{"formula": "wurtzite GaN with Zn on 25% of the cation sites and Sn on 25% of the cation sites", "case": "stress-free, one quasi-random Ga24Zn12Sn12N48 cell", "xc": "HSE06", "remark": "this method missed its lab check", "calculated band gap (counting any defect levels) [eV]": 1.2}
{"formula": "polar orthorhombic (Pca21) Hf0.5Zr0.5O2 with Er on 6.25% of the cation sites and compensating vacancies on 1.56% of the O sites", "case": "(111) film at -2% biaxial strain, one quasi-random Hf15Zr15Er2O63 cell, uniform polarization reversal through the tetragonal structure", "xc": "HSE06 on r2SCAN+rVV10 geometries", "remark": "4f levels left out", "calculated band gap (at the transition state) [eV]": 5.3}
{"formula": "anatase TiO2/SnO2 (100) superlattice", "case": "3 and 1 cation planes in turn, stress-free, space group Pmma", "xc": "HSE06 on r2SCAN+rVV10 geometries", "remark": "not checked against measurements", "calculated band gap [eV]": 3.8}
{"formula": "antipolar orthorhombic Pbca Hf0.5Zr0.5O2 with 1.56% uncompensated O vacancies on the O sites", "case": "lattice-matched to the polar phase's (001) plane under +2% biaxial strain, own minimum-energy orientation, cation disorder from a single Hf16Zr16O63 SQS", "xc": "HSE06 on r2SCAN+rVV10 geometries", "remark": "not checked against measurements", "calculated band gap (counting any defect levels) [eV]": 2.3}
{"formula": "wurtzite Zn0.67Mg0.33O with Ga on 4.17% of the cation sites and compensating vacancies on 2.08% of the cation sites", "case": "stress-free, one quasi-random Zn29Mg16Ga2O48 cell", "xc": "HSE06 on r2SCAN+rVV10 geometries", "remark": "this method missed its lab check", "calculated band gap (counting any defect levels) [eV]": 2.8}
{"formula": "wurtzite Al0.67Sc0.33N co-doped with Zn (8.33% of cation sites) and Si (8.33% of cation sites)", "case": "σ = 0, Al24Sc16Si4Zn4N48 SQS (one configuration), lowest path found for P reversal of 48 f.u., no constraint on the path", "xc": "HSE06 on r2SCAN+rVV10 geometries", "calculated band gap (at the transition state) [eV]": 3.5}
{"formula": "sphalerite-type Al0.67Sc0.33N with As on 2.08% of the anion positions", "case": "cell and ions relaxed to zero stress, single Al32Sc16N47As SQS cell", "xc": "PBEsol", "remark": "the same calculation in HSE06 missed its lab check", "calculated band gap (counting any defect levels) [eV]": 2.0}
{"formula": "barium and tantalum co-doped HfO2, monoclinic P21/c polymorph, 6.25% and 12.5% of cation sites respectively", "case": "cell and ions relaxed to zero stress, single Hf26Ta4Ba2O64 SQS cell", "xc": "HSE06 on r2SCAN+rVV10 geometries", "remark": "not checked against measurements", "calculated band gap (counting any defect levels) [eV]": 4.9}
{"formula": "vacancy-compensated La-doped Zn0.67Mg0.33O in the layered hexagonal phase, kept flat, with 4.17% La and 2.08% vacancies per cation site", "case": "cell and ions relaxed to zero stress, single Zn29Mg16La2O48 SQS cell", "xc": "HSE06 on r2SCAN+rVV10 geometries", "remark": "this method missed its lab check", "calculated band gap (counting any defect levels) [eV]": 3.2}
{"formula": "a bilayer of PtSSe (S-Pt-Se from the bottom) on HfS2 in AbC BaC stacking", "case": "sites lettered from the bottom, anions in capitals, strained to a common lattice", "xc": "rev-vdW-DF2", "remark": "not checked against measurements", "calculated band gap [eV]": 0.7}
{"formula": "polar orthorhombic (Pca21) HfO2 with N on 1.56% of the anion sites and H on 1.56% of the anion sites", "case": "unclamped Hf32O62NH supercell, homogeneous polarization inversion via centrosymmetric Pbcm, O shifting across the cation planes", "xc": "HSE06 on r2SCAN+rVV10 geometries", "calculated band gap (at the transition state) [eV]": 5.3}
{"formula": "antipolar Pbca-ZrO2 with 6.25% of the host cations replaced by calcium and 3.12% of the oxygen sites left vacant to compensate", "case": "lattice-matched to the polar phase's (001) plane under -2% biaxial strain, own minimum-energy orientation, cation disorder from a single Zr30Ca2O62 SQS", "xc": "HSE06 on r2SCAN+rVV10 geometries", "remark": "not checked against measurements", "calculated band gap (counting any defect levels) [eV]": 5.1}